Task: estimate the r2SCAN+rVV10 result for a neutral cobalt-on-scandium antisite in ScHfIrCo [No. 216] (32-atom simulation cell).
Answer: DOS near EF (about ±0.4 eV) 0.337 states/eV per atom, spin polarization around the Fermi energy 57.82 %, M_tot per cell 10.23 μ_B and maximum local spin moment 2.217 μ_B

Q: What does r2SCAN give for Mn2VCo6Ge3 [No. 71]?
A: The DOS near EF (about ±0.4 eV) is 0.304 states/eV per atom, the spin polarization around the Fermi energy is 91.74 %, the Voigt–Reuss–Hill shear modulus is 103.0 GPa, the Hill Young's modulus EH is 264.7 GPa, the maximum local spin moment is 3.449 μ_B and the mixing energy relative to MnCo2Ge and VCo2Ge in the Fm-3m structure is -19.02 meV/atom.

Task: estimate the vdW-DF3-opt1 result for a neutral rhodium-on-silver antisite in Rh2AgGa2 [No. 127] (30-atom simulation cell).
Answer: DOS near EF (about ±0.4 eV) 0.447 states/eV per atom

Q: What does WC give for palladium substituting for platinum in BaMgPt2Al [No. 119] (site fraction 1/10)?
A: The DOS near EF (about ±0.4 eV) is 0.443 states/eV per atom.

Task: estimate the HISS result for nickel substituting for gold (next to 6 Sb) in Au4GeSb3 [No. 221] (site fraction 1/16).
Answer: DOS near EF (about ±0.4 eV) 0.333 states/eV per atom

Task: estimate the PBEsol result for boron substituting for carbon in Ti6CSb2 [No. 189] (site fraction 1/6).
Answer: DOS near EF (about ±0.4 eV) 0.881 states/eV per atom

Task: estimate the PBEsol result for ScZr4Se8 [No. 166].
Answer: DOS near EF (about ±0.4 eV) 0.405 states/eV per atom

Q: What does HSE06 give for a neutral Pt vacancy in Ba2PtPdGa6 [R-3m] (40-atom cell)?
A: The DOS near EF (about ±0.4 eV) is 0.279 states/eV per atom.

Q: What does revTPSS give for Ba3Zr2TaO9 [P-3m1]?
A: The DOS near EF (about ±0.4 eV) is 0.184 states/eV per atom.

Q: What does r2SCAN give for NbSn2 [Fddd]?
A: The DOS near EF (about ±0.4 eV) is 0.495 states/eV per atom, the Voigt–Reuss–Hill shear modulus is 48.45 GPa, the Hill Young's modulus EH is 125.8 GPa, the ν_VRH is 0.298, the polycrystalline longitudinal sound velocity is 4.556 km s⁻¹ and the isotropic aggregate VS is 2.443 km s⁻¹.

Q: What does r2SCAN+rVV10+SOC give for Sr substituting for La (14-fold site) in La2Pd3NiGa2 [P3m1] (1 in 8)?
A: The DOS near EF (about ±0.4 eV) is 0.553 states/eV per atom.

Task: estimate the HSE06 result for neutral oxygen at an interstitial site in NbWCo4 [No. 164] (36-atom simulation cell).
Answer: DOS near EF (about ±0.4 eV) 0.731 states/eV per atom